Formula	Space group	Method	Result
GeWO4	Cc	r2SCAN+D4	calculated band gap Eg 1.21 eV
TcSeS	F4̄3m	DFT-r2SCAN	ΔHf -0.68 eV atom⁻¹
Ba₂NI	R3̄m	an independent-particle absorption spectrum (r2SCAN+rVV10, shifted to HSE06's gap)	high-frequency dielectric constant ε∞ in the independent-particle approximation 5.28; IPA birefringence Δn(0) in the static limit 0.019; independent-particle refractive index in the long-wavelength limit 2.30; spread of the absorption onset energy E_onset between polarisations 0.26 eV; calculated blueshift of the optical absorption onset from the electronic band gap 0.54 eV
CaBiO₂Br	P2₁/m	r2SCAN+rVV10	net spin moment 0.00 Bohr magnetons per atom